DFT (r2SCAN) predicts that missing O atom near the interface of a SiO2 film on Si(001) (0.0 Å into the Si from interface 1, total charge 0, reaction: Si-Si + NH3 → Si-NH2 + H-Si) (remark: one path at one site in one model; the bonds that change differ from those named; may include a change elsewhere in the stack; not checked against measurements) has an energy of the initial state relative to the neutral site alone and NH3 in the gas of -0.28 eV and an energy of the final state relative to the neutral site alone and NH3 in the gas of 0.30 eV.